First-principles data

[r²SCAN] substitutional tin (Sn_In) with additional hydrogen near the a-Al2O3/a-In3GaZn2O8 heterointerface, 2.4 Å into the a-In3GaZn2O8 from interface 1 (remark: one site in one model; not checked against measurements): binding energy versus interstitial H 5.3 Å into amorphous In3GaZn2O8, positive if bound, p-type limit with EF at the a-In3GaZn2O8 VBM = -0.54 eV, binding energy of H relative to interstitial H at 5.3 Å into the amorphous In3GaZn2O8, positive for bound, EF at the a-In3GaZn2O8 midgap = -0.54 eV, EB, positive when bound, relative to interstitial H 5.3 Å deep in amorphous In3GaZn2O8, EF = E_CBM of amorphous In3GaZn2O8 = -0.54 eV
[r2SCAN+rVV10//rev-vdW-DF2] Al3Ti(211) surface (space group I4/mmm, no. 139), outer planes as cut: Ti/Al/Al/Al at depths of 0.0/0.4/0.8/1.3 Å, axes: 3.8 × 3.8 × 8.6 Å (remark: not checked against measurements): specific surface energy (at mid-range chemical potentials) = 2.47 J m⁻²
[optB88-vdW//rev-vdW-DF2] reaction Rh(C2H4)2Cp(g) + 15/2 H2(g) → Rh(s) + 2 C2H4(g) + 5 CH4(g) (remark: this method missed its lab check, putting depositions too far uphill): ΔEel for the reaction = -5.73 eV, reaction free energy at 200 °C with each gas at 1 bar = -4.31 eV, reaction free energy at 300 °C with each gas at 1 bar = -4.23 eV, reaction free energy at 400 °C with each gas at 1 bar = -4.12 eV
[RPBE//rev-vdW-DF2] surface reaction CH2CCH(ads) + O(ads) → CHCCH(ads) + OH(ads) on W(110) (remark: not checked against measurements): reaction energy for separately adsorbed reactants and products = 1.21 eV
[ωB97X-D3(BJ)] gaseous NH2I⁻, doublet, in loosely held pieces, anion of: iodoamine: Hirshfeld charge q(N) = -0.29 e, Hirshfeld charge q(H) per atom = 0.08 e, Hirshfeld charge q(I) = -0.89 e, unpaired spin population on nitrogen from Hirshfeld analysis = 0.91, unpaired spin population on each hydrogen from Hirshfeld analysis = 0.05, unpaired spin population on iodine from Hirshfeld analysis = 0.00
[PBEsol (partly with r2SCAN force constants) + T-matrix and Boltzmann transport] cubic BAs (space group F-43m, no. 216), Mg interstitial defect (Mg_i), +2 charge state, 1 × 10²⁰ defects per cm³, excluding phonon scattering by free carriers (remark: the same calculation in r2SCAN missed its lab check on dopants that give free carriers; from a small supercell, whose images affect the defect strongly): drop in κ_lat at room temperature = 87 %, excess thermal resistivity at room temperature = 5.2 m K/kW
[r²SCAN] alpha-quartz SiO2 (space group P3221, no. 154), Ag interstitial defect (Ag_i), charge state +1 (remark: such values missed their lab check; the frozen core may make Si's shifts 10 to 20% too large): mean Si 2p BE shift vs. defect-free bulk in the initial-state approximation (2 atoms 2.9 Å from the defect centre, lower-valued of 2 groups at this distance) = 1.10 eV, initial-state Si 2p core-level binding energy shift relative to the pristine crystal, averaged over 2 atoms at 2.9 Å from the defect center (higher value of 2 inequivalent site types at that distance) = 1.27 eV, initial-state contribution to the Si 2p XPS binding-energy shift from the pristine crystal, averaged over 2 atoms 3.3 Å from the defect centre = 0.99 eV
[PBEsol on HSE06 geometries] baddeleyite (ZrO2), C–H defect pair (C_O–H_i), charge 0, spin 1/2, on the O site with 3 Zr at a mean 2.09 Å, about C1 symmetry, nucleus: Zr with 6 O at 2.04 to 2.29 Å and 1 C at 2.33 Å, 2.33 Å from the atom with the most spin (remark: this charge is never the stable one; the isotropic part lacks core polarization): ⁹¹Zr anisotropic hyperfine coupling constant b (A∥ = a + 2b) = -6.42 MHz